| Formula | System | Functional | Remark | Result |
|---|---|---|---|---|
| reaction Ni(CO)* → Ni* + CO* on Si-terminated NiSi2(111) precovered with 15.6 Ni per nm² | A = 1.15 nm² | r2SCAN+rVV10//rev-vdW-DF2 | the same calculation in rev-vdW-DF2 missed its lab check on clean surfaces' barriers | activation barrier from the adsorbed reactant 0.83 eV; reverse activation barrier from the separately adsorbed products 0.55 eV |
| step HCOOH* → HCO* + OH* on the (321) surface of molybdenum precovered with 1.2 PhEt per nm² | 1.67 nm² cell, PhEt: ethylbenzene | optB88-vdW//rev-vdW-DF2 | the same calculation in rev-vdW-DF2 missed its lab check on clean surfaces' barriers | activation barrier from the adsorbed reactant 0.20 eV; reverse activation barrier from the separately adsorbed products 1.96 eV |
| reaction H2* → 2 H* on Al-terminated Al3Ta(110) precovered with 8.6 CH3 per nm² | A = 1.4 nm² | RPBE//rev-vdW-DF2 | the layer has a lower arrangement that the search missed; the saddle is mainly another motion than the bond's breaking | activation barrier from the adsorbed reactant 0.87 eV; energy of the transition state relative to the gas-phase reactant 0.88 eV |
| reaction HfH(cyclo[CCHCHCHCH])Cp(NH)* → HfHCp(NH)* + cyclo[CCHCHCHCH]* on Hf/N-terminated HfN(100) | - | rev-vdW-DF2 | this method missed its lab check; only an estimate, as no saddle converged | activation barrier from the adsorbed reactant 1.37 eV |
| the reaction CHCCHC* → CHCCH* + C* on Rh(100) | - | r2SCAN+rVV10//rev-vdW-DF2 | the same calculation in rev-vdW-DF2 missed its lab check | activation barrier from the adsorbed reactant 0.79 eV |
| H* elimination from adsorbed Ni(iPr-amd)2 to give Ni(CH3CH(CH3)NC(CH3)NC(CH3)CH3)(iPr-amd)* on Al/Ni-terminated NiAl(110) precovered with 2.4 CH3/nm² | 1.64 nm² cell, iPr-amd: N,N'-diisopropylacetamidinate | optB88-vdW//rev-vdW-DF2 | the same calculation in rev-vdW-DF2 missed its lab check on clean surfaces' barriers; the barrier may be far too high, as the path may not begin at the reactant's lowest pose; the surface itself rearranges | activation barrier from the adsorbed reactant 1.29 eV |
| cleavage of CH2CC* into CHCC* and H* on Al/Cu-terminated η2-CuAl(001) (setting with b shortest and a longest) | - | optB88-vdW//rev-vdW-DF2 | the same calculation in rev-vdW-DF2 missed its lab check | activation barrier from the adsorbed reactant 1.19 eV |
| reaction Ti(CH3NCH2)(N(CH3)2)2(Cp)* → Ti(N(CH3)2)2(Cp)* + CH3NCH2* on Si/Ti-terminated C54-TiSi2(131) (axes a < b < c) | - | r2SCAN+rVV10//rev-vdW-DF2 | the same calculation in rev-vdW-DF2 missed its lab check; a bond is so stretched that an adsorbate may be little more than its pieces; the barrier may be too low, as DFT didn't follow the whole path; an earlier saddle may be higher | activation barrier from the adsorbed reactant 0.36 eV |
| Si2Cl6* → 2 SiCl3* reaction on silicon-terminated CoSi2(111) carrying a 3.6 nm⁻² CO precoverage | A = 1.12 nm² | RPBE//rev-vdW-DF2 | only an estimate, as no saddle converged; the reactant is unbound in this method, so this means little | activation barrier from the adsorbed reactant 2.20 eV |
| the reaction HI* → H* + I* on Ru(0001) precovered with 1.9 (Cp) per nm² | 1.59 nm² cell | optB88-vdW//rev-vdW-DF2 | the same calculation in rev-vdW-DF2 missed its lab check on clean surfaces' barriers | activation barrier from the adsorbed reactant 0.21 eV; reverse activation barrier from the separately adsorbed products 2.46 eV |
| elementary step SiCl4* → SiCl3* + Cl* on the Si-terminated (10-12) surface of TaSi2 at a preadsorbed Si coverage of 11.8 nm⁻² | A = 1.53 nm² | RPBE//rev-vdW-DF2 | DFT didn't follow the whole path; the reactant is unbound in this method, so this means little | activation barrier from the adsorbed reactant 0.67 eV |
| the reaction cyclo[C(CH3)(SiI)CHCHCHCH]* → (MeCp)* + SiI* on Si-terminated HfSi(210) (axes b < c < a) | - | r2SCAN+rVV10//rev-vdW-DF2 | the same calculation in rev-vdW-DF2 missed its lab check | activation barrier from the adsorbed reactant 0.67 eV |
| decomposition CH3NCH* → CH3N* + CH* on θ-CuAl2(101) with Al/Cu termination | - | r2SCAN+rVV10//rev-vdW-DF2 | the same calculation in rev-vdW-DF2 missed its lab check; a lower path, on which other bonds change too, may exist | activation barrier from the adsorbed reactant 1.68 eV |
| elementary step Al(C2H5)Cl* → AlCl* + C2H5* on the Al-terminated D0₂₃-ZrAl3(110) slab | - | optB88-vdW//rev-vdW-DF2 | the same calculation in rev-vdW-DF2 missed its lab check | activation barrier from the adsorbed reactant 0.41 eV |
| reaction chd* → cyclo[CH2CHCHCHCHCH]* + H* on Al/Ru-terminated RuAl(110) | chd: 1,3-cyclohexadiene | optB88-vdW//rev-vdW-DF2 | the same calculation in rev-vdW-DF2 missed its lab check | activation barrier from the adsorbed reactant 0.29 eV; energy of the transition state relative to the gas-phase reactant -1.71 eV |
| Ir(CH2CHCH2)3* → Ir(CH2CHCH2)2(CH2CCH2)* + H* on Ir(111) precovered with 5.0 CH3C/nm² | A = 1.61 nm² | RPBE//rev-vdW-DF2 | the barrier may be too low, as DFT didn't follow the whole path; the reactant is unbound in this method, so this means little | activation barrier from the adsorbed reactant 0.56 eV |